Crystal, Symmetry, Theory, Hole mass (harmonic mean over directions) [m_e]
tetragonal BaAl2ZrO6, "P4/mmm, tetragonal", PW91, 2.033